DFT results

CoMn₃ (space group Pm3̄m) / GGA-PBEsol (remark: doubtful) / formation energy: -0.03 eV per atom
IrO₈Pt₂Rh (space group Pmmm) / GGA-PBE / mean distance from Ir to its 6 nearest neighbours: 1.996 Å